Simulation summary

Compound	Symmetry	System	Theory	Remark	Result
cubic GaAl3P4 (gallium aluminum phosphide)	#215	Sn_{Al}, ordered alloy, chemical potentials referenced to the elemental phases	HSE06	not checked against measurements	formation energy with Fermi level in mid gap 1.45 eV; most stable charge with Fermi level in mid gap 1 e; formation energy with Fermi level at valence band top (charge +1) 0.29 eV
OH-terminated monoclinic ZrO2(001) (7.5 bridging OH nm⁻²)	-	band of the antisymmetric deformation of CH3 bonded to Si (6 modes per cell) at the reacting site after the step O-H* + SiMe3(NMe2) → O-SiMe3* + HNMe2, cell area 1.1 nm²	r²SCAN+rVV10	not checked against measurements; the product may have lower forms	infrared intensity (per cell, field normal to the surface) 7.7 km/mol
the aqueous cleavage of the Ti-O bond of Ti(OH)3-OTi(OH)3 (a cluster model of TiO2) by H3PO4	-	4 further explicit waters, etchant at 1 mol/L, a path on which the metal first binds the new group	r²SCAN-D4/SMD//B3LYP-D4	this method missed its lab check; includes the metal's uptake of water; the metal may hold too few waters; forms with a further bridge, which can be much lower, were left out	Gibbs energy of the reactant complex relative to the separated reactants (25 °C) -32.8 kJ/mol; Gibbs energy of the first transition state relative to the separated reactants (Ti-O forms, 25 °C) -22.1 kJ/mol; Gibbs energy of the intermediate relative to the separated reactants (with the bond whole and a new group other than water on the metal, 25 °C) -47.8 kJ/mol; Gibbs energy of the second transition state relative to the separated reactants (Ti-O breaks, 25 °C) 2.5 kJ/mol; Gibbs energy of the product complex relative to the separated reactants (25 °C) -13.7 kJ/mol
gaseous Al(CH3C(O)O)(CH3)2	-	-	ωB97X-D3(BJ)	-	dipole moment 2.22 D
hafnium interstitial in amorphous Ru70Ta30	-	relaxation started from the biggest holes in the network, averaged over sites	r2SCAN	this method missed its lab check; a learned potential made the glass; single hops understate the barrier to diffusion	barrier of the easiest single hop 2.13 eV
rearranged bare-surface C54-TiSi2(001) with 11.5 S atoms per nm² adsorbed	-	removal of one surface atom as Ti(g), 1.57 nm² surface cell	r²SCAN+rVV10	not checked against measurements; a rebuilt layer, which a real surface needn't reach; an upper bound	removal energy (at the easiest site found, with any ligands taken from the surface) 7.18 eV
non-crystalline In–Ga–Zn oxide with [In]:[Ga]:[Zn] = 2:1:3	-	O atom (bonded to 3 In and 1 Zn at 2.10 to 2.43 Å), non-defective cell, melt-quench realization 7	LAK on r²SCAN geometries	such values missed their lab check; a learned potential made the glass; the sign means little, as η is near 1	quadrupole coupling C_Q of ¹⁷O 3.09 MHz
first intermediate in the aqueous cleavage of the Si-N bond of Si(CH3)(NH2)2-NHSiH3 (a cluster model of SiCN) by F⁻ with NH4⁺	-	3 further explicit waters, etchant at 1 mol/L, its parts already together, associative path; at this point: adduct	ωB97M-V/SMD//B3LYP-D4	-	Si-N Wiberg bond order (bond to the leaving group) 0.76; intrinsic atomic orbital charge on the central Si 1.71 e; intrinsic atomic orbital charge on the leaving N -1.17 e; Si-F Wiberg bond order (new bond) 0.46
gas-phase formation of Pt(CH3O)F5 and HF from PtF6 and CH3OH by protonolysis	-	-	ωB97M-V//ωB97X-D3(BJ)	this method missed its lab check on transition metals' reaction enthalpies; a species has a lower, rearranged form; strong spin-orbit coupling is left out	reaction enthalpy at 298 K -162.6 kJ/mol; Gibbs energy of reaction at 100 °C and 1 bar -163.7 kJ/mol; Gibbs energy of reaction at 200 °C and 1 bar -164.1 kJ/mol; Gibbs energy of reaction at 300 °C and 1 bar -164.9 kJ/mol; Gibbs energy of reaction at 400 °C and 1 bar -165.8 kJ/mol
anatase (titanium dioxide)	-	Y_{Ti}-H_{i} complex, charge +1, spin 1/2, about Cs symmetry, nucleus: O with 3 Ti at 1.92 to 2.00 Å, 2.67 Å from the atom with the most spin, mean of 2 alike	DD-PBE0 on HSE06 geometries	a lower, rearranged state exists	isotropic ¹⁷O hyperfine coupling a -9.21 MHz; axial ¹⁷O hyperfine coupling b (A∥ = a + 2b) -7.22 MHz; net spin on the atom (in its Voronoi cell) 0.041 electrons
amorphous InGaO_x (In/Ga = 1/2)	-	Ga atom (bonded to 5 O; 3.67 Å from the defect) at interstitial H (charge -1; as a hydroxyl; nearest metals Ga at 2.3 Å, In at 2.5 Å, In at 2.5 Å, In at 2.8 Å and Ga at 3.1 Å)	HSE06 on r²SCAN geometries	such values missed their lab check; a learned potential made the glass; metals trap two of the electrons, and in HSE06 such forms are almost never as stable as charge +1; includes a lasting rearrangement of the glass	quadrupole coupling C_Q of ⁷¹Ga 11.0 MHz
La_Zr–V_O complex at the 180° (100) domain wall in orthorhombic Pca2_1 ZrO2	-	tetragonal pattern reversed, polar layers in register, charge +1, defect at (0, 0, 0) and (-0.25, -0.25, 0.25) in the non-polar parent cell, 3-fold O site, one defect per 51 Å² of wall	HSE06 on r²SCAN+rVV10 geometries	not checked against measurements; uncorrected for its images' field, which can attract the wall	size of its energy difference between the two domains 0.004 eV
bare hexagonal La2O3(0001) surface	-	Cl atom (in Cl2HSi; bonded to Si, and to La of the surface; one of 2 alike) of reacted SiHCl3 (split into Cl2HSi (on La and O) and Cl (on La)), surface coverage 0.83 nm⁻²	PBEsol ΔSCF on r²SCAN+rVV10 geometries	its lab check passed, but had no case like this; other products may be lower; a little less sure, as it converged slowly	core-level Cl 2p3/2 binding energy (from the vacuum level of the adsorbate-free surface, calibrated to one measured line) 204.67 eV
first transition state in the aqueous cleavage of the Ge-Ge bond of GeH3-GeH3 (a cluster model of germanium) by water (helped by H3PO4)	-	3 further explicit waters, etchant at 1 mol/L, direct path with no adduct; at this point: Ge-O forms, Ge-Ge breaks and H transfer	B3LYP-D4/C-PCM	-	Ge-Ge distance (bond to the leaving group) 3.275 Å; magnitude of the imaginary frequency 47 cm-1; Ge-O distance (forming bond) 1.907 Å; angle between the forming bond and the bond to the leaving group 173 degrees
reaction Si2Cl6* → SiCl2SiCl3* + Cl* on Si-terminated PtSi(011) (axes b < a < c) precovered with 3.8 PF3 per nm²	-	surface cell area 1.58 nm²	r²SCAN+rVV10//rev-vdW-DF2	the same calculation in rev-vdW-DF2 missed its lab check on clean surfaces' barriers; the layer has a lower arrangement that the search missed; the surface itself rearranges; DFT didn't follow the whole path	activation barrier from the adsorbed reactant 0.70 eV; energy of the transition state relative to the gas-phase reactant 0.14 eV
antiferrodistortive strontium titanate	-	Os_{Ti}, net magnetization 1 μB (q = +3), 2 μB (q = +2)	HSE06	depends on the cell's size; may include a distortion of the host itself	transition level above valence band (+3/+2) 1.06 eV; transition level below conduction band (+3/+2) 2.29 eV
pristine Co(0001)	-	ordered monolayer of the thiol C11H25NS (R-SH → RS* + ½ H2, R = 11-aminoundecyl), grafting density 5.44 molecules/nm², 2 per simulation cell	optB88-vdW on rev-vdW-DF2 geometries	not checked against measurements; noisy by about 0.05 eV	work function of the uncoated surface 5.24 eV
reaction AlH2(hfac)* → AlH2* + hfac* on Al/Cu-terminated η2-CuAl(001) (axes b < c < a)	-	hfac: hexafluoroacetylacetonate	harmonic transition-state theory on r²SCAN+rVV10//rev-vdW-DF2	the same calculation in rev-vdW-DF2 missed its lab check on barriers; only an estimate, as no saddle converged	log10 of the forward rate constant in s⁻¹ (200 °C) -1.0; log10 of the forward rate constant in s⁻¹ (300 °C) 1.5; log10 of the forward rate constant in s⁻¹ (400 °C) 3.3; log10 of the backward rate constant in s⁻¹ (300 °C, per site at unit coverages) 9.2; log10 of the reaction probability per collision from the gas (300 °C) 0.0
hexagonal Ti3SiC2 (titanium silicon carbide)	#194	vacancy-assisted Fe migration, substitutional on the Si site, paired with V_Si	r2SCAN	not checked against measurements; a lower path may be missing; activation energies built on it missed their lab check	migration barrier (within the (001) plane) 0.77 eV; top of the highest hop in which the guest moves (above the lowest guest-vacancy pair) 0.68 eV
monoclinic hafnium oxide	#14	Sc_{Hf}-W_{Hf} complex, lowest-energy configuration for each charge state	DD-r²SCAN	not checked against measurements	relaxation volume (charge +1, Fermi level at the valence band top) -6.5 Å³; relaxation volume (charge +1, Fermi level at the conduction band bottom) -5.2 Å³; slope of the formation energy with tensile biaxial strain in the (001) plane (charge +1, Fermi level at the valence band top) 129 meV/%; slope of the formation energy with tensile strain under uniaxial stress along [100] (charge +1, Fermi level at the valence band top) 72 meV/%
amorphous InGaZnO4 (cooled at 270 K/ps)	-	O atom (neighbours Ga at 1.86 Å (which has 4 O), In at 2.11 Å (3 O), In at 2.22 Å (5 O); 4.03 Å from the defect) at an O vacancy holding one H (charge 0; as H on metal; the missing O was bonded to 2 In and 1 Ga; nearest metals In at 2.0 Å, In at 2.1 Å, Ga at 2.2 Å, Ga at 3.4 Å and In at 3.5 Å)	HSE06 on r²SCAN geometries	a learned potential made the glass; the structure isn't a minimum in HSE06; this form is never the stable one in HSE06	net s spin on the atom (in its PAW sphere) 0.004 electrons; net p spin on the atom (in its PAW sphere) 0.045 electrons
Si(100)-(2×1), with one H on each dimer atom	-	V atom (in Cl2OV; bonded to O and 2 Cl, and to Si of the surface) of the adsorbed product of the step Si-H* + VOCl3 → Si-VOCl2* + HCl, coverage 0.85 per nm²	PBEsol ΔSCF on r²SCAN+rVV10 geometries	its lab check passed, but had no case like this; its calibration, in a metal, may not carry over; the product may have lower forms; less sure, as electrons probably drifted into a level that the hole pulls down; less sure for a transition metal in a compound	core-level V 2p3/2 binding energy (from the vacuum level of the adsorbate-free surface, calibrated to one measured line) 519.48 eV
amorphous InZnO_x (In/Zn = 1/5)	-	hydroxyl's O at interstitial H (charge +1)	HSE06 on r²SCAN geometries	such values missed their lab check; a learned potential made the glass; some sites include a lasting rearrangement of the glass	size of the quadrupole coupling C_Q of ¹⁷O (mean over 27 sites) 4.88 MHz; size of the quadrupole coupling C_Q of ¹⁷O (lowest of 27 sites) 2.86 MHz; size of the quadrupole coupling C_Q of ¹⁷O (highest of 27 sites) 7.19 MHz; scatter (1σ) of the size of the quadrupole coupling C_Q of ¹⁷O (over 27 sites) 1.35 MHz; size of the quadrupole coupling C_Q of ¹⁷O (mean over the 6 sites where it's bonded to 1 In and 2 Zn) 4.53 MHz; size of the quadrupole coupling C_Q of ¹⁷O (mean over the 19 sites where it's bonded to 3 Zn) 5.01 MHz
orthorhombic antipolar HfO2 (space group No. 61, Pbca) containing neodymium on 6.25% of its cation sites and charge-balancing oxygen vacancies on 1.56% of its O sites	-	0% biaxial strain relative to the polar phase's (111) plane, lowest-energy orientation for this phase, one Hf30Nd2O63 SQS cell	r2SCAN	not checked against measurements	shortest edge of the pseudocubic cell 5.036 Å; middle edge of the pseudocubic cell 5.098 Å; longest edge of the pseudocubic cell 5.259 Å
Si0.5Ge0.5(100)-2×1 with one Cl saturating the dangling bond of each dimer atom	-	etch step (*Ge)GeCl3 → *GeCl + GeCl2(g) (GeCl2 leaving; once the site has reacted with 2 HCl), reacting Ge with initial Ge–Cl 2.15, 2.15, 2.16 Å and Ge–Ge 2.49 Å, 2.15 Å and 2.49 Å bonds cleaved, 1.22 nm² supercell	r²SCAN+rVV10	includes the strain of a crowded layer; its k-points omit Γ, so the gap may be too wide; may include the relief of strain in an etched pit; one random arrangement of the alloy	highest occupied level of the slab (after the step, with any gaseous product gone, relative to vacuum) -6.32 eV; lowest unoccupied level of the slab (after the step, with any gaseous product gone, relative to vacuum) -4.64 eV
tetragonal WSi2 (tungsten disilicide)	#139	vacancy-assisted Ca migration, substitutional on the Si site, paired with V_Si	r2SCAN	not checked against measurements; may not be converged with the cell's size	solute-vacancy binding energy (positive if they attract) 0.89 eV
sphalerite-type cadmium telluride	-	V_{Te}-H_{i} complex, lowest-energy configuration for each charge state	r2SCAN	not checked against measurements	lowest principal value of the elastic dipole (positive if it expands the crystal) (charge +1, Fermi level at the valence band top) -4.3 eV; middle principal value of the elastic dipole (positive if it expands the crystal) (charge +1, Fermi level at the valence band top) 1.3 eV; highest principal value of the elastic dipole (positive if it expands the crystal) (charge +1, Fermi level at the valence band top) 1.9 eV
α-quartz SiO2(10-10) with 7.6 vicinal silanols per nm²	-	etch step (*O)3SiF + Cl2(g) → (*O)2SiClF + *OCl (Cl2 breaking the Si-O back bond), 1.31 nm² cell	r²SCAN+rVV10	the reference surface relaxed to a lower form	length of the new Si-Cl bond in the product 2.04 Å; length of the new O-Cl bond in the product 1.70 Å
the reaction Ta((CH3)3CN)(N(CH3)2)N* + H* → Ta((CH3)3CN)N* + HN(CH3)2* on N-terminated ε-TaN(10-11)	-	-	harmonic transition-state theory on r²SCAN+rVV10//rev-vdW-DF2	the same calculation in rev-vdW-DF2 missed its lab check on barriers; the saddle is only one stage's, and another may be higher; DFT didn't follow the whole path	log10 of the forward rate constant in s⁻¹ (200 °C, per site at unit coverages) -15.0; log10 of the forward rate constant in s⁻¹ (300 °C, per site at unit coverages) -10.0; log10 of the forward rate constant in s⁻¹ (400 °C, per site at unit coverages) -6.4; log10 of the backward rate constant in s⁻¹ (300 °C, per site at unit coverages) 1.1
α-gallium nitride	-	Mn_{Ga}-V_{N} complex, charge +1, spin 2, about Cs symmetry, nucleus: N with 1 Mn at 1.93 Å and 3 Ga at 1.98 Å, 1.93 Å from the atom with the most spin	PBEsol on HSE06 geometries	-	isotropic ¹⁴N hyperfine coupling a -1.74 MHz; axial ¹⁴N hyperfine coupling b (A∥ = a + 2b) -1.12 MHz; quadrupole coupling eQVzz/h of ¹⁴N 0.82 MHz; net spin on the atom (in its Voronoi cell) 0.003 electrons
single Cs atom on freestanding GaSe monolayer with one Se vacancy in the top Se layer	-	landing site when arriving from above, periodic 63-atom sheet	r²SCAN+rVV10	-	highest filled level relative to the vacuum (on the atom's side) -3.80 eV; lowest empty level relative to the vacuum (on the atom's side) -3.24 eV
P migration toward the interior of Al3Sc at its Al/Sc-terminated (111) facet	-	from the most stable adsorbed state of P to its most stable absorbed state at depth ≤ 2.15 Å, at 1.1 atoms/nm²	r²SCAN+rVV10 on rescaled rev-vdW-DF2 geometries	not checked against measurements; the saddle leads to a state with a displaced host atom	overall barrier (without zero-point energy) 1.92 eV